DFT results

- two-atom system of uncharged Zn and Ga in free space, lowest electronic state found, positive if the Ga end is positive: scalar-relativistic r2SCAN permanent dipole moment (PDM) at R = 2 Å -0.43 D, permanent dipole moment (PDM) at R = 2.2 Å -0.43 D, permanent dipole moment (PDM) at R = 2.4 Å -0.40 D